Calculated properties

When Ga3InSb4 (space group R3m, rhombohedral) is calculated with DFT-PBEsol, the lowest optical-branch frequency at the BZ center (negative for an imaginary mode) is 30.08 cm^-1, the average lattice thermal conductivity at 300 K is 11.58 W/mK, the in-plane (⊥ c) lattice thermal conductivity at 300 K is 12.68 W/mK and the isotopically pure lattice thermal conductivity κ_pure at 300 K, averaged over x, y and z is 11.72 W/mK.
We ran SevenNet-0 (machine-learned potential) on Zn2CaSr3 (space group P4/mmm, tetragonal) and found that its Hill-averaged shear modulus G_H is 9.01 GPa, its Young's modulus E in the Hill approximation is 23.21 GPa, its elastic modulus C11 is 33.98 GPa, its elastic modulus C12 is 10.54 GPa, its elastic modulus C13 is 13.58 GPa and its elastic modulus C33 is 22.90 GPa.